DFT results

Calculations on Ca on Al's site next to Zr on Al's site in alpha-Al2O3 (R-3c) (charge +2, spin 1, about C1 symmetry, nucleus: Al with 6 O at 1.79 to 2.16 Å, 2.16 Å from the atom with the most spin) with DD-PBE0 on HSE06 geometries yield a ²⁷Al nuclear quadrupole coupling constant (NQCC) of -7.07 MHz and a net unpaired spin inside the atomic Voronoi polyhedron of -0.008 electrons.
Calculations on the (Li_Al–Ti_Al) defect complex in AlN (charge 0, spin 1/2, about Cs symmetry, nucleus: Al with 4 N at 1.87 to 1.91 Å, 1.89 Å from the atom with the most spin, mean of 2 alike) with r²SCAN on HSE06 geometries yield a ²⁷Al nuclear quadrupole coupling constant (NQCC) of 5.16 MHz and a net unpaired spin inside the atomic Voronoi polyhedron of -0.005 electrons.